Formula  System  Functional  Remark  Result
SiO2(101) (α-cristobalite, 4.9 single silanols/nm²)  reaction O-H* + InEt3 → O-InEt2* + C2H6 (first ligand exchange), 1.63 nm² supercell  r²SCAN+rVV10  -  highest occupied level of the slab (before the step, relative to vacuum) -8.31 eV; lowest unoccupied level of the slab (before the step, relative to vacuum) -1.59 eV; change in the cell's outward dipole (at the transition state, from the surface before the step) 0.27 e Å
amorphous InGaZnO_x (In/Ga/Zn molar ratio 2/1/3)  O atom (bonded to 2 Ga and 1 Zn; 1.63 Å from the defect) at an O vacancy holding two H (charge +2; as one H on metal and a hydroxyl; the missing O was bonded to 1 Ga and 3 Zn; nearest metals Zn at 1.9 Å, Zn at 2.0 Å, Zn at 2.3 Å, Ga at 3.1 Å and Zn at 3.4 Å)  LAK on r²SCAN geometries  such values missed their lab check; a learned potential made the glass  quadrupole coupling C_Q of ¹⁷O 3.59 MHz
a single Al adatom on Cu(111) under 1.5% of biaxial compression  -  r²SCAN+rVV10  -  distance to the nearest Cu atom (at the easiest hop's saddle) 2.35 Å; height above the clean surface's outermost atom (at the easiest hop's saddle) 1.89 Å; Bader charge (at the easiest hop's saddle) 0.87 e; magnitude of its Hirshfeld spin moment (at the easiest hop's saddle) 0.00 μB
GaAlAs2 (P-4m2) with Mg on 12.5% of the Al sites (1.4×10²¹ cm⁻³)  ordered alloy, periodic array of neutral dopants, at the undoped r2SCAN lattice, no spin-orbit coupling  TASK on r²SCAN geometries  the same calculation in HSE06 missed its lab check  theoretical change in the band gap on doping (between the host-like band edges) -0.034 eV